{"compound": "gaseous Pd(CO)3", "system": "name: tricarbonylpalladium", "method": "ωB97X-D3(BJ)", "center–ligand internuclear distance R(Pd–C) [Å]": 1.987, "C-Pd-C bond angle [deg]": 120}
{"compound": "gaseous PdMe2(PMe3)2", "method": "PBE0-D3(BJ)", "r(Pd-C) between the central atom and the ligand [Å]": 2.091, "r(Pd-P) between the central atom and the ligand [Å]": 2.291, "intrinsic atomic orbital (IAO) charge of the central Pd atom [e]": 0.35, "Bader partial charge on the Pd centre [e]": 0.12}
{"compound": "gaseous Pd(CO)2", "method": "PBE0-D3(BJ)", "r(Pd-C) between the central atom and the ligand [Å]": 1.924, "intrinsic atomic orbital (IAO) charge of the central Pd atom [e]": 0.04, "Bader partial charge on the Pd centre [e]": 0.14}